First-principles data

1. Bi substituted at the Ta position in non-crystalline Ta₄N, site-averaged: DFT-r2SCAN (remark: a learned potential made the glass) Bader charge of Bi -0.70 e, Bader volume of Bi 24.2 Å³, magnetic moment of Bi 0 μB, distance from Bi to its nearest atom 2.74 Å
2. RuAl (ruthenium monoaluminide) (space group Pm3̄m), Bi diffusion via vacancies, on the Al sublattice, in a pair with one Al vacancy: DFT-r2SCAN (remark: a structure wasn't relaxed in its final electronic state; in the lowest pair an atom of Ru has filled the Al vacancy and left its own site empty) Bader charge of Bi (in the lowest state) 0.24 e, magnetic moment of Bi (in the lowest state) 0 μB, relaxation volume (in the lowest state) 8.3 Å³, shortest Bi-Ru distance (in the lowest state) 2.62 Å, shortest Bi-Al distance (in the lowest state) 2.99 Å
3. Ni₃Si (trinickel silicide) (space group Pm3̄m), Bi diffusion via vacancies, from substitutional Bi on the Ni sublattice plus an Ni vacancy, the most stable pair having Bi on an Si site: DFT-r2SCAN Bader charge of Bi (in the lowest state) 0.44 e, magnetic moment of Bi (in the lowest state) 0 μB, relaxation volume (in the lowest state) 10.9 Å³, shortest Bi-Ni distance (in the lowest state) 2.51 Å
4. an extra Bi atom in amorphous Ru50Ti50, relaxed from the largest voids, mean over sites: DFT-r2SCAN (remark: a learned potential made the glass) Bader charge of Bi (at rest) -0.47 e, Bader volume of Bi (at rest) 22.6 Å³, magnetic moment of Bi (at rest) 0 μB, distance from Bi to its nearest atom (at rest) 2.66 Å
5. NbSi₂ (niobium disilicide) (space group P6₂22), Bi incorporated on the Nb sublattice (Bi_Nb): DFT-r2SCAN Bader charge of Bi 0.30 e, magnetic moment of Bi 0 μB, relaxation volume 16.5 Å³, shortest Bi-Si distance 2.78 Å, shortest Bi-Nb distance 3.26 Å